r2SCAN+rVV10 gives the reaction O-H* + NbCl5 → O-NbCl4* + HCl (first ligand exchange) on SiO2(101) (α-cristobalite, 4.9 single silanols/nm²) (1.63 nm² cell) (remark: not checked against measurements) a binding energy of the reactant to the surface (negative if bound) of -1.08 eV, an overall reaction energy ΔE (isolated reactants → isolated products) of -0.49 eV, an E_rxn at the preferred site among those considered (non-interacting reactants to non-interacting products) of -0.55 eV, an energy change on going from infinitely separated reactants to surface-bound products, before any desorb of -0.97 eV and a desorption energy of the gaseous byproduct of 0.48 eV.

RPBE//r2SCAN+rVV10 predicts that the reaction Si2H6(g) → SiH3* + SiH3* (dissociative adsorption) at the two atoms of one dimer (bare Si and bare Si) on Si(001)-2×1 with H background coverage around the reaction site and one Ge surface atom at the nearest like site not bonded to that site (2.36 nm² cell) (remark: not checked against measurements) has an E_ads of the unreacted molecule (negative = bound) of 0.17 eV and a reaction energy relative to the separated reactants of -1.89 eV.

HSE06-D3(BJ)//r2SCAN+rVV10 with a CCSD(T) cluster correction predicts that the reaction GeH3C4H9(g) → GeH2C4H9* + H* (dissociative adsorption) at two bonded surface atoms (bare Si and bare Si) on Si(110) surface with its remaining dangling bonds terminated by H (1.25 nm² cell) (remark: not checked against measurements) has an E_ads of the unreacted molecule (negative = bound) of -0.65 eV.

rev-vdW-DF2//r2SCAN+rVV10 gives the etch step (*N)2(*NH)SiH + HF(g) → (*N)2SiHF···*NH2 (HF adding across the Si-N back bond (to *NH)) on β-Si3N4(0001) with 6.0 NH2 and 6.0 NH per nm² (1.50 nm² cell) (remark: not checked against measurements) an adsorption energy ΔE_ads of the unreacted species (more negative = more strongly bound) of -0.71 eV, a reaction energy from separated reactants to product of 0.04 eV and a net energy change from non-interacting reactants to product at the preferred site among those tested of -0.04 eV.